{"formula": "o-hafnium dioxide", "sg": "#29", "case": "complex formed by an oxygen self-interstitial and an interstitial hydrogen atom, charge -3, C1 symmetry, local vibrational mode: the highest of 4", "xc": "r²SCAN", "harmonic wavenumber ν̃ [1/cm]": 1696, "harmonic mode frequency ω (96-site supercell, Brillouin zone sampled at one point) [1/cm]": 1690, "harmonic frequency with the defect's H replaced by D [1/cm]": 1210}
{"formula": "pristine Ir(111) slab", "case": "gain peak (mostly the antisymmetric C-H stretch of CH3 bonded to C) in the infrared difference spectrum (after less before, reacting groups only, field normal to the surface, 20 cm-1 line width) of the step ZnEt* → Zn* + Et* (earlier: ZnEt2 dissociates at its bond to Et), supercell cross-section 1.0 nm²", "xc": "r2SCAN+rVV10", "remark": "such values missed their lab check in r2SCAN+rVV10; noisy force constants; the product may have lower forms", "band position (harmonic approximation) [1/cm]": 3022}